DFT results

Task: estimate the r2SCAN-D4//ωB97X-D3(BJ) result for the product complex of the gas-phase ligand exchange InH2F + BH3 → InH3 + BH2F (singlet) (remark: not checked against measurements).
Answer: enthalpy at 298 K relative to the separated reactants -137.7 kJ/mol

Task: estimate the ωB97M-V//ωB97X-D3(BJ) result for the gas-phase adduct of Hf(CH3O)I3 with CH3OH preceding protonolysis to Hf(CH3O)2I2 and HI (singlet state) (remark: not checked against measurements).
Answer: enthalpy at 298 K relative to the separated reactants -87.0 kJ/mol

Q: What does r2SCAN-D4//ωB97X-D3(BJ) give for the product complex of the gas-phase protolysis Ta(N(CH3)2)5 + H2O2 → Ta(N(CH3)2)4(OOH) + HN(CH3)2 (singlet) (remark: not checked against measurements)?
A: The enthalpy at 298 K relative to the separated reactants is -115.8 kJ/mol.

Q: What does ωB97M-V//ωB97X-D3(BJ) give for the reactant complex (RC) of the silylation RhCl3(g) + SiH2Cl2(g) → Rh(SiHCl2)Cl2(g) + HCl(g) (singlet state) (remark: not checked against measurements; a ground state's spin is unsure)?
A: The enthalpy at 298 K relative to the separated reactants is -63.2 kJ/mol.